First-principles data

With WC, we obtain for the (010) face of CoPt₃Ni₂ (Cmmm, No. 65) (17.0 Å film) a net magnetization of 0.7 μB per atom.

With r2SCAN, we obtain for the (110) face of La₂FeGe₄ (Amm2, No. 38) (7.6 Å film) a net magnetization of 0.4 μB per atom.

With AM05, we obtain for the (100) face of Co₃Pt₄Ni (I4/mmm, No. 139) (9.4 Å film) a net magnetization of 1.0 μB per atom.

With optB86b-vdW, we obtain for CaMnSb₂ (P4/nmm, No. 129) (remark: not the ground state) a net magnetization of 0.8 μB per atom.

Calculations on a (001) film of SrMgZn (about 8 Å thick (on the ordered crystal's own axes), with Eu for the outermost Sr) with HSE06 yield a net magnetization of 2.4 μB per atom.

Calculations on cobalt tellurite (Pnma, No. 62) with PBEsol (remark: not the ground state) yield a net magnetization of 0.6 μB per atom.

With PBEsol, we obtain for the (110) face of Mn₃Au₄ (I4/mmm, No. 139) (7.0 Å film) (remark: not the ground state) a net magnetization of 1.7 μB per atom.

Calculations on MnCu3N (Pm-3m) with MS1 yield a net magnetization of 0.9 μB per atom.

With HSE06, we obtain for the (110) face of GdCu₂In (Fm3̄m, No. 225) (9.3 Å film) a net magnetization of 1.9 μB per atom.

With r2SCAN, we obtain for Ru₄Co₃Au₂ (Fmm2, No. 42) (remark: not the ground state) a net magnetization of 0.8 μB per atom.

With LDA, we obtain for TiMnFeAl (F4̄3m, No. 216) a net magnetization of 0.5 μB per atom.

Calculations on Mn₃Fe₈Si₅ (Pm3̄m, No. 221) with HSE06 yield a net magnetization of 0.6 μB per atom.

Calculations on the (110) surface of Co2NiB (I-4) (11.8 Å film) with HSE06 (remark: doubtful: the cells may differ in a second way, such as a distortion that only some of them made, so their differences needn't come from the stated change) yield a net magnetization of 1.0 μB per atom.

With HSE06, we obtain for the (101) face of Nb₅WMn₄ (P4/mmm, No. 123) (9.0 Å film) a net magnetization of 0.5 μB per atom.

With BLYP, we obtain for the (001) face of V₂MoGe₆ (C222, No. 21) (19.7 Å film) a net magnetization of 0.1 μB per atom.

Calculations on CrFe₃Sb₄ (P3̄m1, No. 164) with HSE06 yield a net magnetization of 1.4 μB per atom.

Calculations on Ag₅RhCo₆Al₄ (Fmm2, No. 42) with PBEsol yield a net magnetization of 0.5 μB per atom.

Calculations on the (11-20) surface of TiMnSb (P63/mmc) (4.5 Å film) with LDA (remark: doubtful) yield a net magnetization of 0.8 μB per atom.

With optB88-vdW, we obtain for FeIr₃Ga₂ (P4/mmm, No. 123) a net magnetization of 0.7 μB per atom.

With PBEsol, we obtain for the (111) face of Hf₂Co₆B (Fm3̄m, No. 225) (8.6 Å film) a net magnetization of 0.4 μB per atom.

Calculations on Cs2IrCl4Br2 (I4/mmm) with r2SCAN yield a net magnetization of 0.1 μB per atom.

With PBEsol, we obtain for the (001) face of manganese hexafluorotitanate (Fm3̄m, No. 225) (15.8 Å film) a net magnetization of 0.6 μB per atom.

Calculations on Co₂AgAl₄ (R3̄m, No. 166) with optB86b-vdW yield a net magnetization of 0.2 μB per atom.

With BLYP, we obtain for the (11-20) surface of Cs2LiCrBr6 (P-3m1) (11.2 Å film) a net magnetization of 0.3 μB per atom.